First-principles data

the reaction (CH3)2NNH2* → N(CH3)2* + NH2* on Ru(0001) precovered with 2.0 CH2CHCHCH2 per nm² (1.02 nm² cell) was studied in r2SCAN+rVV10//rev-vdW-DF2 (remark: the same calculation in rev-vdW-DF2 missed its lab check on clean surfaces' barriers; any barrier to entering the layer is left out), where its energy of the transition state relative to the gas-phase reactant equals -0.98 eV.
the reaction HCOOH* → HCOO* + H* on Ir(111) precovered with 3.1 acac per nm² (1.61 nm² cell, acac: acetylacetonate) was studied in RPBE//rev-vdW-DF2 (remark: the layer has a lower arrangement that the search missed; counts from the reactant's rearranged layer; the top may be too high, as its layer is in a higher form than the reactant's; the search may have missed a lower arrangement of the layer; any barrier to entering the layer is left out), where its energy of the transition state relative to the gas-phase reactant equals 1.71 eV.